Simulation summary

an O vacancy near the interface of Hf0.5Zr0.5O2/SiO2 on Si(001), 1.7 Å into the amorphous SiO2 from interface 3, the second interface of SiO2 with Hf0.5Zr0.5O2, at a site bonded to 2 Si, Fermi level at the VBM of Si, against O2 molecules by DFT (r2SCAN) (remark: one site in one model; not converged with the cell's size; not checked against measurements) => E^f (q = +2) 6.50 eV
CH₃-functionalized a-SiO₂ with 4.1 Si-CH₃ sites per nm², O atom (in a molecule with no bond to the surface; bonded to H and S; donating an H bond to O) of intact adsorbed MeSO3H, 0.69 nm⁻² coverage by r²SCAN ΔSCF on r²SCAN+rVV10 geometries (remark: its lab check passed, but had no case like this; one small patch, and a learned potential made the glass) => O 1s XPS peak position on a binding-energy scale zeroed at the adsorbate-free surface's vacuum level and calibrated with one measured line 538.29 eV, oxygen 1s core-electron binding energy shift (ΔCEBE) from the same level in the substrate 0.96 eV, O 1s initial-state shift vs. the substrate line 0.76 eV, final-state component of the O 1s CLS (referenced to the substrate line) 0.20 eV
gas-phase reaction Co(SiCl3)(CO)4 → Co(SiCl3)(CO)3 + CO by PBE0-D3(BJ) (remark: this method missed its lab check; a ground state's spin is unsure) => bond strength as the dissociation enthalpy at T = 298 K 155.6 kJ/mol, reaction entropy ΔSr (298 K, 1 bar) 169 J/(mol K)
a-InGaZnO (In:Ga:Zn = 1:1:2), O atom (bonded to 2 Ga and 1 Zn; 3.90 Å from the defect) at interstitial H (charge +1; as a hydroxyl; nearest metals Ga at 2.3 Å, Zn at 2.4 Å, Zn at 2.5 Å, Zn at 2.6 Å and In at 3.1 Å) by HSE06 on r²SCAN geometries (remark: such values missed their lab check; a learned potential made the glass; the sign means little, as η is near 1) => C_Q(¹⁷O) 3.82 MHz
a-Al₂O₃ with OH coverage of 7.2 nm⁻², surface O atom (bonded to H and Al, and to Mo of the adsorbate; 0.5 Å below the adsorbate-free surface's top heavy atom) beside intact adsorbed MoOCl4, 0.90 nm⁻² coverage by HSE06 ΔSCF on r²SCAN+rVV10 geometries (remark: its lab check passed, but had no case like this; one small patch, and a learned potential made the glass; the surface is metastable, as it has a lower form) => O 1s XPS peak position on a binding-energy scale zeroed at the adsorbate-free surface's vacuum level and calibrated with one measured line 536.99 eV, oxygen 1s core-electron binding energy shift (ΔCEBE) from the same level in the substrate 1.00 eV
neutral H atom interacting with a neutral Ti atom in vacuum, lowest-lying electronic state obtained by scalar-relativistic r²SCAN => highest occupied orbital eigenvalue εH at 0.6 Å -2.85 eV, highest occupied orbital eigenvalue εH at 0.7 Å -4.35 eV, highest occupied orbital eigenvalue εH at 0.8 Å -4.30 eV, highest occupied orbital eigenvalue εH at 0.9 Å -2.77 eV, highest occupied orbital eigenvalue εH at 1 Å -2.95 eV, highest occupied orbital eigenvalue εH at 1.1 Å -3.11 eV
diamond cubic Si (Fd-3m), Sn on Si's site next to interstitial N, charge 0, Cs symmetry, local vibrational mode: the highest of 3 by HSE06 at r²SCAN's lattice => harmonic mode frequency ω (64-site supercell, Brillouin zone sampled at one point) 937 cm-1
wurtzite AlN (P63mc), interstitial K, with the pure elements as reservoirs by rev-vdW-DF2 with HSE06 band edges (remark: a lower state may be missing; not checked against measurements) => defect formation energy at mid-gap 8.89 eV, q minimizing the formation energy E_f(q) at EF = Eg/2 above the VBM 1 e
amorphous InGaZnO4 of low density (5.24 g/cm³), Ga atom (with a share of the trapped electrons; neighbours O at 1.87, 1.91 and 1.96 Å; nearest metal Zn at 2.45 Å; 3.39 Å from the defect) at an O vacancy (charge 0; the missing O was bonded to 2 In and 1 Ga; nearest metals In at 2.4 Å, In at 2.5 Å, Ga at 3.1 Å, Ga at 3.4 Å and In at 3.5 Å) by r²SCAN ΔSCF (remark: not checked against measurements; a learned potential made the glass) => gallium 2p core-level binding energy minus its mean value in the film without defects -0.69 eV
clean Si(001)-2×1, strained by −1.5% in its plane, reaction Pb (adatom) + Si (top layer) → Pb (top layer) + Si (adatom) (an adatom's exchange into the top layer), 2.29 nm² cell by transition-state theory on RPBE//r²SCAN+rVV10 (remark: not checked against measurements; a higher saddle may lie on the way; a structure isn't fully relaxed) => log10 k (k in s⁻¹) at 400 °C 3.0, log10 k (k in s⁻¹) at 600 °C 5.3, log10 k (k in s⁻¹) at 800 °C 6.7, log10 k (k in s⁻¹) at 1000 °C 7.7
aqueous-phase ligand substitution step [Sr(H₂O)₉]²⁺ + NH₃ ⇄ [Sr(NH₃)(H₂O)₈]²⁺ + H₂O by ωB97M-V/C-PCM//B3LYP-D4 with no outer waters (remark: the same calculation in ωB97M-V/SMD missed its lab check) => log10 of the stability constant at 25 °C -1.8
a Si dangling bond (backed by three N) near the interface of Si3N4 on the polar faces of GaN, 1.0 Å into the amorphous Si3N4 from interface 2, the N face, (000-1), of GaN against Si3N4, total charge 0, reaction: Si• + H2O → Si-OH + H by LC-ωPBE + transition-state theory with a kT/h prefactor (remark: one path at one site in one model; the released atom ends up bonded, not free; not checked against measurements) => log₁₀ of the forward reaction rate (s⁻¹) including zero-point energy at 125 °C 5.1, log₁₀ of the forward reaction rate (s⁻¹) including zero-point energy at 400 °C 8.5
amorphous In-Zn oxide (In:Zn = 1:2), In atom (neighbours O at 2.08, 2.08, 2.09, 2.15 and 2.35 Å; nearest metal Zn at 3.10 Å; 4.42 Å from the defect) at an O vacancy (charge +1; the missing O was bonded to 4 In; nearest metals In at 1.9 Å, In at 2.1 Å, In at 2.5 Å, Zn at 2.9 Å and In at 2.9 Å) by LAK on r²SCAN geometries (remark: not checked against measurements; a learned potential made the glass; it may ionize in a larger cell; the isotropic part lacks core polarization; this form is never the stable one in HSE06) => a_iso(¹¹⁵In) 31.1 MHz, principal ¹¹⁵In hyperfine coupling constant of least magnitude 30.4 MHz, middle eigenvalue of the In-115 hyperfine matrix (ordered by magnitude) 30.8 MHz, strongest principal hyperfine coupling to the indium-115 nucleus 32.2 MHz
a-InGaZnO (In:Ga:Zn = 1:1:4), O atom (neighbours Zn at 1.91 Å (which has 4 O), Zn at 1.96 Å (4 O), Zn at 2.00 Å (4 O), Zn at 2.11 Å (4 O); 3.46 Å from the defect) at an O vacancy holding one H (charge +1; as H on metal; the missing O was bonded to 4 Zn; nearest metals Zn at 2.1 Å, Zn at 2.3 Å, Zn at 2.4 Å, Zn at 2.6 Å and Zn at 3.3 Å) by HSE06 on r²SCAN geometries (remark: such values missed their lab check; a learned potential made the glass; includes a lasting rearrangement of the glass) => C_Q(¹⁷O) 1.96 MHz, quadrupolar asymmetry 0.18
clean tungsten (110) surface, tetrakis(dimethylamido)hafnium adsorbed on a full inhibitor layer of butylphosphonic acid (bound by BuPO3H2 → PC4H10O3* + ½ H2; 5.4 per nm²), surface cell area 1.48 nm², p = 10 Pa by transition-state theory on optB88-vdW//r²SCAN+rVV10 (remark: not checked against measurements; with estimated vibrations) => log10 of the equilibrium fractional coverage of the molecular (non-dissociated) precursor state at 250 °C, ignoring its reactions -6.7
Ga₂LiRu (Fm-3m, no. 225), r2SCAN-optimized geometry by LAK => specific Sharvin conductance, (001) plane 0.851 ×10¹⁵ S/m², specific Sharvin conductance, (110) plane 0.852 ×10¹⁵ S/m², specific Sharvin conductance, (111) plane 0.848 ×10¹⁵ S/m²
gas-phase reaction AsH2 → AsH + H by a collision-limit estimate on PBE0-D3(BJ) (remark: not checked against measurements) => log10 k∞ (s⁻¹), upper bound, 200 °C -15.7, log10 k∞ (s⁻¹), upper bound, 300 °C -10.2, log10 k∞ (s⁻¹), upper bound, 400 °C -6.3
an N dangling bond (backed by three Ga) near the interface of Al2O3 on GaN(0001), 1.1 Å into the GaN from interface 2, the N face, (000-1), of GaN against Al2O3, total charge 0, reaction: among the atoms of N• + H2, a step that breaks N-H and forms N-H by HISS + transition-state theory with a kT/h prefactor (remark: one path at one site in one model; a more direct path may be much lower; the dangling bond's spin starts on another atom; not checked against measurements) => log₁₀ of the forward reaction rate (s⁻¹) including zero-point energy at 125 °C 5.8, log₁₀ of the forward reaction rate (s⁻¹) including zero-point energy at 400 °C 9.0, log10 of the reverse-reaction rate per second with zero-point vibrational energy correction, 125 °C 5.8, log10 of the reverse-reaction rate per second with zero-point vibrational energy correction, 400 °C 9.0
CH₂CH₂CH₂CH₂CH₂ ring adsorbed on Ru(0001) by detailed balance with unit sticking on rev-vdW-DF2 (remark: this method missed its lab check on binding energies) => log₁₀ of the desorption rate coefficient in s⁻¹ at 200 °C 9.5, log₁₀ of the desorption rate coefficient in s⁻¹ at 300 °C 10.7, log₁₀ of the desorption rate coefficient in s⁻¹ at 400 °C 11.4
W on Ta's site in amorphous Ru50Ta50, mean over sites by RPBE on r²SCAN geometries (remark: the same calculation in r2SCAN missed its lab check; a learned potential made the glass; only 1 site gave a value; sites were chosen for an easy hop of the host's atom) => Q − Q_self for the vacancy hop, with Ta as the self-diffusing atom (barrier difference less binding) 0.11 eV
the gas-phase reaction SbH2(NEt2) → SbH3 + EtN=CHMe by ωB97M-V//PBE0-D3(BJ) (remark: not checked against measurements) => reaction enthalpy change, ΔH_rxn (298 K) 48.5 kJ/mol, free energy change ΔG for the reaction at 298 K, 1 bar 0.0 kJ/mol, free energy change ΔG for the reaction at 500 K, 1 bar -34 kJ/mol, free energy change ΔG for the reaction at 700 K, 1 bar -68 kJ/mol
a-InGaZnO (In:Ga:Zn = 2:2:1), Zn atom (bonded to 4 O at 1.99 to 2.10 Å), quenched sample no. 5, free of defects by r²SCAN with semicore states (remark: such values missed their lab check; a learned potential made the glass) => ⁶⁷Zn NMR quadrupolar coupling parameter C_Q -15.8 MHz
N on O's site in amorphous In-Ga-Zn oxide (In:Ga:Zn = 2:1:3), at an O site originally bonded to Ga at 1.87 Å, Zn at 1.97 Å, Zn at 2.02 Å, Zn at 2.20 Å by HISS (remark: a learned potential made the glass; not checked against measurements, and a related check on crystals missed; one site in one model) => energy of reaction of ½N₂ with the oxygen vacancy of charge 0 to give a filled site of charge -1 (Fermi level at the bottom of the conduction band, negative if energetically favourable) -0.39 eV, energy of reaction of ½N₂ with the oxygen vacancy of charge +2 to give a filled site of charge -1 (Fermi level at the bottom of the conduction band, negative if energetically favourable) 0.03 eV
amorphous Si3N4 with 4.3 NH2 and 4.3 NH per nm², etch step (*N)3Si(NH2) + HF(g) + NH3(g) → (*N)3SiF + NH3(g) + NH3(g) (HF replacing NH2, with NH3 as the proton's relay), at the Si that starts bonded to N at 1.72, N at 1.75, N at 1.77 and N at 1.77 Å, whose 1.72 Å bond breaks, 1.16 nm² cell by transition-state theory on rev-vdW-DF2//r²SCAN+rVV10 (remark: r2SCAN+rVV10 missed its lab check on barriers; a lower adsorbed state, with the proton already passed, may exist; a proton is already shared or passed in the adsorbed state; its edge-sharing tetrahedra may be unusually reactive; one patch of a glass that a learned potential made; one site of one small amorphous model; the surface is metastable, as it has a lower form) => log₁₀ of the surface reaction rate constant k (s⁻¹) from the adsorbed state at 25 °C -7.7, log₁₀ of the surface reaction rate constant k (s⁻¹) from the adsorbed state at 250 °C 0.9, log₁₀ of the surface reaction rate constant k (s⁻¹) from the adsorbed state at 600 °C 5.5
gaseous Zr(NH2)4, name: tetraamidozirconium by CCSD(T)//ωB97X-D3(BJ) (remark: not checked against measurements) => IP_vert 8.99 eV, adiabatic IP 8.17 eV
amorphous In-Zn mixed oxide with a molar In-to-Zn ratio of 1:3, Zn atom (bonded to 3 O and 1 H; to 3 O without the defect; 1.65 Å from the defect) at interstitial H (charge -1; as H on metal; nearest metals Zn at 1.6 Å, Zn at 1.7 Å, In at 2.7 Å, Zn at 2.7 Å and In at 2.8 Å) by LAK on r²SCAN geometries (remark: such values missed their lab check; a learned potential made the glass; usually not the lowest form at this charge) => ⁶⁷Zn NMR quadrupolar coupling parameter C_Q 19.1 MHz
TS2 structure on the Si–N cleavage pathway of Si(CH₂SiH₃)(OH)₂-NHSiH₃ (a molecular model of SiCN) reacting with H₃PO₄ in water, 3 further explicit waters, etchant at 1 mol/L, associative path; at this point: Si-N breaks by B3LYP-D4/C-PCM => length of the Si–N bond to the leaving group 2.324 Å, imaginary frequency (absolute value) 80 cm-1
O interstitial in amorphous Ga₂O₃, where at net charge 0 the defect is a peroxide dumbbell, its two O ends bound to Ga at 1.95/1.97 Å and 1.91/2.03 Å respectively by HISS (remark: a learned potential made the glass; not checked against measurements, and a related check on crystals missed; a single hole may be bound too weakly; one site in one model) => effective U parameter (correlation energy) -0.70 eV
ClF₂ + F⁻ channel of DEA to gaseous ClF₃ by r²SCAN-D4//ωB97X-D3(BJ) (remark: not checked against measurements) => thermochemical threshold at 0 K -1.33 eV
amorphous Ta₂O₅ with 4.7×10¹⁴ OH/cm², reaction O-H* + Hf(NMe2)4 → O-Hf(NMe2)3* + HNMe2 (Hf(NMe2)4 = tetrakis(dimethylamido)hafnium) at a full inhibitor layer of aniline (bound by aniline + OH* → C6H6N* + H2O; 3.9 per nm²), less one molecule per cell,, surface cell area 1.27 nm², p = 10 Pa by transition-state theory on optB88-vdW//r²SCAN+rVV10 (remark: not checked against measurements; from a constrained structure, not a true saddle; one patch of a glass that a learned potential made; the slab has a lower form; the top may be a constrained point on the way into the layer; with estimated vibrations) => Arrhenius parameter Ea for the rate constant from the adsorbed state at 250 °C 0.20 eV, log k (base 10, k in s⁻¹) for the surface reaction from the adsorbed state at 250 °C 6.5, log10(k_−1/s⁻¹) for the reverse step at 250 °C 3.0, log10 of the reactive sticking coefficient at 250 °C -4.0
YPdSi (Pmmn), r2SCAN structure, axes a < c < b by r²SCAN + spin-orbit coupling + Boltzmann transport with a constant mean free path (remark: the same calculation in r2SCAN missed its lab check; so anisotropic that a polycrystal's value can lie far from the mean) => Hall carrier density at 295 K from the absolute value of the average Hall coefficient 1.55 ×10²² cm⁻³, Hall mobility per nanometre of carrier mean free path (T = 295 K) 1.55 cm²/(V s)
a-InGaZnO (In:Ga:Zn = 3:1:1), O atom (bonded to 3 In; 2.98 Å from the defect) at interstitial H (charge -1; as a hydroxyl; nearest metals In at 2.6 Å, In at 2.6 Å, In at 3.2 Å, Ga at 3.3 Å and Zn at 3.7 Å) by DFT (r2SCAN) (remark: not checked against measurements; a learned potential made the glass; metals trap two of the electrons, and in HSE06 such forms are almost never as stable as charge +1; without the cell's charged background, about 0.2 eV higher per unit of positive charge; with the core hole its sign may differ) => ΔEB(O 1s, initial state) with respect to the pristine-film O average -0.39 eV, initial-state ΔBE(O 1s) vs. the same atom without the defect 0.05 eV